Q: What does r²SCAN give for W2Ni7Pd (C2/m, No. 12) (element: Pd)?
A: The γ (most stable face and termination) is 2.06 J m⁻², the Φ (lowest-energy face, lowest-energy termination) is 4.95 eV and the palladium share of the lowest-energy facet viewed down the surface normal is 42 %.

Q: What does a learned potential, on a structure that the potential relaxed and DFT didn't give for Li6PbZnGa4F24 (P312, No. 149)?
A: The volume of the MLFF-optimized structure without DFT optimization is 10.15 Å3/atom, the formation energy from a machine-learning potential on its own relaxed structure without DFT relaxation is -2.876 eV atom⁻¹ and the energy relative to competing phases from a machine-learning potential, on a geometry optimized with the potential but not with DFT is 25 meV per atom.